First-principles data

Compound  Space group  Functional  Theoretical maximum gap around the Fermi energy [eV]  Theoretical E_LUMO − E_HOMO [eV]
ScBi2InO6  R3  hybrid DFT (HSE06)  4.316  4.316